Computed values

According to r2SCAN, interstitial O near the amorphous-SiO₂-on-amorphous-InGaZnO₄ interface (model 2) (6.3 Å into the amorphous InGaZnO4 from interface 2, bonded to 1 Ga + 1 In + 1 Zn at charge +2, bonded to 1 Ga + 1 In + 1 Zn at charge -2) (remark: one site in one model; the glass itself may hold the carrier; the defect moves or rebonds away from this site; the same calculation in HSE06 missed its lab check) has an E_t − E_v (+1/0), a-InGaZnO₄ of 0.17 eV.